DFT results

| Formula | Symmetry | Method | Mean atomic volume [A^3/atom] |
|---|---|---|---|
| tetragonal Al3AsSb2 | I-4m2, tetragonal | PBEsol | 27.0 |